Computed values

Crystal; Symmetry; System; Functional; Remark; Result
Ti5Al3; Cmmm; -; EAM (force field); without LO-TO splitting; highest zone-center phonon frequency 285 cm⁻¹
NbV5; Cmmm; -; PET-OMAD-S (machine-learned potential); without LO-TO splitting; highest zone-center phonon frequency 271 cm⁻¹
Mn4Fe5Si3; Imm2; -; DFT (PBEsol); -; calculated band gap 0.00 eV
Li2YbYF8; I-4; -; r2SCAN0; 4f levels left out; calculated band gap 11.59 eV
CrPt4; P-1; -3.6% biaxial strain in the (100) plane, other dimensions held; DFT (r2SCAN); -; "density of states within about 0.4 eV of the Fermi level 1.026 states/eV per atom; largest spin moment on one atom 2.816 μB"
SrMnPb; P4/nmm; -; DFT-LDA; not the ground state; volume 26.2 Å³ per atom
Ag2ZnBr2I2; P1; -; hybrid DFT (HSE06); -; "calculated smallest direct gap 3.199 eV; shear modulus (Hill average) 5.98 GPa; Young's modulus (Hill average) 15.53 GPa; Poisson's ratio (Hill average) 0.299; longitudinal speed of sound in a polycrystal 2.083 km/s; transverse speed of sound in a polycrystal 1.116 km/s"
NdOI; P4/nmm; -; r2SCAN+D3(BJ); -; calculated band gap 1.63 eV
SrRh6Sn3As; P-6m2; -; DFT (r2SCAN); -; density of states within about 0.4 eV of the Fermi level 0.424 states/eV per atom
Lu2Ge2O5; P-3m1; lattice fixed to that of Sc2Ge2O5; SG4; doubtful: the k-mesh, or the interpolation on it, may be too coarse; onset of strong absorption (10 per μm) 2.262 eV
FePdAl2; P4/mmm; -; r2SCAN-L; -; "density of states within about 0.2 eV of the Fermi level 0.239 states/eV per atom; mean Fermi velocity 5.591 10⁵ m/s"
ordered Ga0.375Al0.625N; Pm; Pm chemical order, 58% hetero-pairs; r2SCAN+D3(BJ); doubtful: it includes the strain energy of another functional's geometry; energy relative to the Pm order with 50% unlike pairs -4.240 meV/atom
Sc2Bi2TeSe; P4mm; +2% biaxial strain in the (100) plane; hybrid DFT (HSE06); -; volume 26.5 Å³ per atom
WMnSe4; C2/m; -; SOGGA; -; "density of states within about 0.2 eV of the Fermi level 0.634 states/eV per atom; spin polarisation near the Fermi level 0.46 %; largest spin moment on one atom 2.589 μB"
ReTe2Cl12; P-1; +2.4% [001] uniaxial strain, lateral dimensions fixed; rev-vdW-DF2; -; "largest spin moment on one atom 2.193 μB; energy relative to the unstrained cell 0.557 meV/atom; uniaxial stress, positive in tension 0.554 GPa"
Ag2CdSiSe2Te2; C2; -; DFT (r2SCAN); doubtful; hole mass (harmonic mean over directions) 0.900 m_e